{"compound": "rhombohedral In2RhRuLa6", "space_group": "R-3", "method": "r²SCAN", "quadrupole coupling size (Ru) [MHz]": 10.2, "highest NQR line (Ru) [MHz]": 3.07, "field gradient Vzz (Rh) [×10²¹ V/m²]": 0.91, "field gradient's asymmetry (Rh)": 0.00, "field gradient Vzz (In) [×10²¹ V/m²]": -2.44, "field gradient's asymmetry (In)": 0.00}
{"compound": "MnCo5Al6", "space_group": "Cmmm", "method": "r²SCAN", "shear modulus [GPa]": 99.7, "Young's modulus [GPa]": 248, "Poisson ratio": 0.25, "density [g/cm³]": 6.01, "hydrostatic bulk modulus [GPa]": 162, "universal anisotropy index": 1.4}
{"compound": "SrPtN", "space_group": "P42/mmc", "method": "r²SCAN", "mean Bader charge (Sr) [e]": 1.48, "mean Bader charge (Pt) [e]": -0.19, "mean Bader charge (N) [e]": -1.29}
{"compound": "Pb5PoS4", "space_group": "Immm", "method": "r2SCAN+rVV10", "formation energy [eV/atom]": -0.55}
{"compound": "tetragonal InRh5Mg2B2", "space_group": "P4/mbm", "method": "r²SCAN", "electrons per atom (filled shells, Rh 4d)": 8.4, "band centre from the Fermi level (filled shells, Rh 4d) [eV]": -2.74, "electrons per atom (filled shells, In 5s)": 1.1, "band centre from the Fermi level (filled shells, In 5s) [eV]": -6.62, "electrons per atom (filled shells, In 5p)": 2.3, "band centre from the Fermi level (filled shells, In 5p) [eV]": -3.55}
{"compound": "monoclinic Al2CaF8", "space_group": "C2/c", "method": "r2SCAN shifted to the HSE06 gap", "refractive index at long wavelengths": 1.38, "electronic permittivity": 1.91, "refractive index at 589 nm": 1.39, "birefringence at long wavelengths": 0.027, "birefringence at 589 nm": 0.027, "Abbe number": 130}
{"compound": "orthorhombic CrHfGe", "space_group": "Pnma", "method": "r²SCAN", "formation energy [eV/atom]": -0.51}
{"compound": "rhombohedral Cu4Ni", "space_group": "R-3m", "method": "r²SCAN", "net magnetic moment [μB/atom]": 0.07}
{"compound": "L10 ZnPd", "space_group": "P4/mmm", "method": "r²SCAN", "colour CIELAB (L*)": 80, "colour CIELAB (a*)": 1, "colour CIELAB (b*)": 8, "colour CIELAB (C*)": 8}
{"compound": "monoclinic Ba6As2NS", "space_group": "P21/c", "method": "r2SCAN+rVV10", "plasma frequency [eV]": 0.86, "rms Fermi velocity [×10⁵ m/s]": 1.92, "resistivity times mean free path [×10⁻¹⁶ Ω m²]": 137, "lowest plasma frequency [eV]": 0.74, "highest plasma frequency [eV]": 1.04, "resistivity times mean free path along best axis [×10⁻¹⁶ Ω m²]": 98.8}
{"compound": "monoclinic Cs5IF4", "space_group": "C2/m", "method": "r2SCAN+rVV10", "energy above hull [meV/atom]": 60, "cohesive energy [eV/atom]": 3.52, "density [g/cm³]": 4.49, "formation energy with spin-orbit coupling [eV/atom]": -2.633}
{"compound": "tetragonal Pt2LaO4", "space_group": "I41/a", "method": "r²SCAN", "permittivity at 633 nm (ε1)": 2.4, "permittivity at 633 nm (ε2)": 1.1}
{"compound": "NaCeTiO4", "space_group": "P4/nmm", "method": "r2SCAN+U shifted to the HSE06 gap", "refractive index at 589 nm (across c)": 2.15, "refractive index at 589 nm (along c)": 2.07}
{"compound": "triclinic C3H3O2N4I", "space_group": "P-1", "method": "r2SCAN+rVV10", "elastic constant (C24) [GPa]": 0.4, "elastic constant (C25) [GPa]": 2.2, "elastic constant (C26) [GPa]": 4.5, "elastic constant (C34) [GPa]": -1.1, "elastic constant (C35) [GPa]": 3.5, "elastic constant (C36) [GPa]": -1.5}
{"compound": "tetragonal NiMg14SrO16", "space_group": "P4/mmm", "method": "r2SCAN+U", "largest spin moment within a sphere [μB]": 1.68}
{"compound": "orthorhombic Pd4Sc5Ge6", "space_group": "Immm", "method": "r²SCAN", "interband ε2 (3 eV)": 16, "interband ε2 (5 eV)": 9.0}